Computed values

monoclinic tin magnesium oxide SnMgO2 (Cm, #8) by LDA → CBM effective mass 0.41 m_e
monoclinic ordered Sn1.5Ge0.5SiN4 (Pm, #6), (001) plane strained biaxially by +1.5% by GGA-PBEsol → CBM effective mass 0.24 m_e
tetragonal lead hafnium tin oxide Pb2HfSnO6 (P4/mmm, #123), lattice fixed to that of Pb2TiSnO6 by LDA (remark: doubtful) → CBM effective mass 0.26 m_e
monoclinic Ge2Sc2STe4 (Cm, #8) by GGA-PBE (remark: doubtful) → CBM effective mass 0.59 m_e
trigonal GeBi4Te7 (P-3m1, #164), 2 GPa by LDA → CBM effective mass 0.10 m_e [measured: GeBi4Te7 (P-3m1): electron mass 0.27 m_e (298 K, conductivity mass, strongly degenerate n-type, plasma-edge reflectivity)]
rhombohedral Ga2AlB3N6 (R3, #146), 1.5 GPa by r2SCAN+rVV10 → CBM effective mass 0.49 m_e
ordered Sn0.5Ge0.5Sb2Te4, two-dimensional crystal by GGA-PBEsol → CBM effective mass 0.10 m_e
hexagonal ordered ScGa0.5Al0.5O3 (P-6m2, #187) by GGA-PBEsol → CBM effective mass 0.54 m_e
K3Mo2O7Cl (P63/mmc) by GGA-PBEsol (remark: doubtful) → CBM effective mass 3.20 m_e
monoclinic ordered Cd0.5Zn0.5WO4 (P2, #3), (100) plane strained biaxially by -0.8% by GGA-PBE → CBM effective mass 1.64 m_e
BiSb5Se3Te6, two-dimensional crystal, uniaxially strained by -1.5% along a shortest lattice vector by GGA-PBEsol → CBM effective mass 0.10 m_e
In2GeSiO7 (Cm), +0.75% uniaxial strain along [100] by PBE+D3(BJ) → CBM effective mass 0.30 m_e
NaBiO2 (C2/c), +0.75% uniaxial strain along [001] by PBE+D4 → CBM effective mass 0.36 m_e
tetragonal barium sulfide Ba2S3 (I4_1md, #109) by vdW-DF-cx → CBM effective mass 0.60 m_e
orthorhombic ordered In0.4Ga0.6P0.8As0.2 (Imm2, #44), (010) plane strained biaxially by +1.6% by revPBE → CBM effective mass 0.06 m_e
TiO2(B) (C2/m), +3% biaxial strain in the (001) plane, other dimensions held by GFN1-xTB (tight binding) (remark: doubtful) → CBM effective mass 2.88 m_e [measured: unstrained TiO2 (anatase, I41/amd): electron mass 1 m_e (single crystal)]
CdZnS2 (P3m1) by WC → CBM effective mass 0.13 m_e
trirutile ZnTa2O6 by PBE+U → CBM effective mass 0.94 m_e
AlBN2 (R3m), -2% biaxial strain in the (0001) plane by TPSS → CBM effective mass 0.42 m_e
ScSi2NbO8 (I-4m2) by GGA-PBE → CBM effective mass 2.03 m_e
AlGa2N3 (Cc), -1.5% uniaxial strain along [100], other dimensions held by GGA-PBEsol → CBM effective mass 0.22 m_e
orthorhombic yttrium scandium indium nitride YSc2In2N5 (Imm2, #44) by GGA-PBEsol → CBM effective mass 0.27 m_e
ScInAlN3 (P3m1) by GGA-PBE → CBM effective mass 0.53 m_e
orthorhombic Ga2B2N3As (Pmm2, #25) by LDA → CBM effective mass 0.28 m_e